First-principles data

Q: What does hybrid DFT (HSE06) give for interstitial hydrogen near the interface of an Al2O3 layer on In-terminated InP(001) (9.1 Å into the InP from interface 1, the upper cation-terminated (001) face of InP against Al2O3, bonded to 1 P at charge +1, bonded to 1 In at charge -1) (remark: one site in one model; its depth differs with its charge; this method missed its lab check)?
A: The energy of the +1/-1 transition level relative to the valence-band edge of InP is 1.27 eV, the thermodynamic transition level (+1/-1), energy below the conduction band edge of InP is 0.05 eV, the Fermi level above the amorphous Al2O3 VBM at which charge states +1 and -1 have equal formation energy is 3.07 eV and the trap depth below the conduction band of amorphous Al2O3, +1/-1 transition is 2.37 eV.